First-principles data

Calculations on the reaction [Pt(NH3)2(H2O)2]²⁺ ⇌ [Pt(NH3)2(OH)(H2O)]⁺ + H⁺ in aqueous solution with PBE0-D3(BJ)/SMD//B3LYP-D4 with 12 explicit outer waters (remark: the same calculation in ωB97M-V/SMD missed its lab check; the method's mean absolute error on like measurements is 2.2 log units) yield a pKa at 25 °C of 3.9. With LC-ωPBE-D3(BJ)/SMD//B3LYP-D4 with no outer waters and a literature proton hydration energy, we obtain for the dissociation of [Mg(OH)(H2O)5]⁺ into [Mg(OH)2(H2O)4] and H⁺ in aqueous solution (remark: the same calculation in ωB97M-V/SMD missed its lab check; the method's mean absolute error on like measurements is 4.1 log units) a pKa at 25 °C of 18.4. Calculations on the reaction [Co(CH2N5)(H2O)5]⁺ ⇌ [Co(CH2N5)(OH)(H2O)3] + H2O + H⁺ in aqueous solution (ligand, in any protonation state: 5-aminotetrazolate) with r2SCAN-D4/SMD//B3LYP-D4 with 12 explicit outer waters (remark: the same calculation in ωB97M-V/SMD missed its lab check; the method's mean absolute error on like measurements is 2.6 log units) yield a pKa at 25 °C of 8.9. Calculations on the dissociation of [Cr(OH)2(H2O)4]⁺ into [Cr(OH)3(H2O)3] and H⁺ in aqueous solution with ωB97M-V/SMD//B3LYP-D4 with no outer waters and a literature proton hydration energy (remark: this method missed its lab check; the method's mean absolute error on like measurements is 4.1 log units) yield a pKa at 25 °C of 5.8 and a standard Gibbs energy of reaction at 25 °C of 33.3 kJ/mol.